First-principles data

- the gas-phase oxidative addition Co(CO)3 + CH3CH2I → Co(C2H5)I(CO)3: ωB97X-D3(BJ) (remark: the path may end in a higher isomer of the product) Hirshfeld charge on the Co in the product 0.03 e
- gas-phase oxidative-addition pathway from Co(CO)3 + N2H4 to Co(NH2)2(CO)3: ωB97X-D3(BJ) Hirshfeld charge on the Co in the product 0.10 e
- gas-phase oxidative addition CoCp(CO) + Si2H6 → Co(SiH3)2Cp(CO): ωB97X-D3(BJ) Hirshfeld charge on the Co in the product -0.06 e
- gas-phase oxidative-addition pathway from Co(CH2CHCH2)(CO)2 + SiH2Cl2 to Co(CH2CHCH2)(SiH2Cl)Cl(CO)2: ωB97X-D3(BJ) (remark: a species has a lower, rearranged form) Hirshfeld charge on the Co in the product -0.01 e
- gas-phase oxidative addition CoCp(CO) + H2O → CoHCp(OH)(CO): ωB97X-D3(BJ) Hirshfeld charge on the Co in the product 0.10 e
- gas-phase oxidative-addition pathway from Co(CO)2(NO) + H2O to CoH(OH)(CO)2(NO): ωB97X-D3(BJ) (remark: spin-contaminated) Hirshfeld charge on the Co in the product 0.06 e